Simulation summary

non-crystalline InGaZnO₄, O atom (of a hydroxyl; neighbours Zn at 2.04 Å (which has 4 O), In at 2.10 Å (4 O); H at 0.992 Å; 0.99 Å from the defect) at interstitial H (charge -1; as a hydroxyl; nearest metals Zn at 2.6 Å, Ga at 2.7 Å, In at 2.7 Å, Zn at 2.8 Å and Ga at 2.8 Å) | r²SCAN (remark: not checked against measurements; a learned potential made the glass; metals trap two of the electrons, and in HSE06 such forms are almost never as stable as charge +1; without the cell's charged background, about 0.2 eV higher per unit of positive charge; with the core hole its sign may differ) | O 1s binding energy shift in the initial-state approximation, relative to the O mean in the pristine film 0.45 eV | ΔEB(O 1s, initial state) with respect to the same site in the defect-free cell 0.08 eV